crystal & case & functional & remark & shortest bond length C-H [Å] & longest bond length C-H [Å] & bond length C-N [Å] & height above the adsorbate-free surface's top heavy atom [Å] \\
\hline
SiO₂ (amorphous, 4.1 surface OH per nm²) & C atom (in C3H8HfN; bonded to 3 H and N) of the adsorbed product of the step O-H* + (O)2Hf(NEtMe)2* → (O)3Hf(NEtMe)* + HNEtMe (earlier: Hf(NEtMe)4 binds at O-H and loses NEtMe as HNEtMe, then the grafted group loses NEtMe as HNEtMe to another O-H), areal coverage of 0.69 per square nanometer & r2SCAN+rVV10 & one small patch, and a learned potential made the glass; the surface is metastable, as it has a lower form; the product may have lower forms & 1.09 & 1.10 & 1.45 & 2.8 \\
Ru(0001)-(2×2) with 0.25 ML of O in hcp sites & C atom (bonded to 3 H and N; one of 8 alike) of intact adsorbed Mo(NMe2)4, areal coverage of 0.99 per square nanometer & r2SCAN+rVV10 & partly dissociated, with a bond stretched by over 18% & 1.08 & 1.10 & 1.48 & 1.9 \\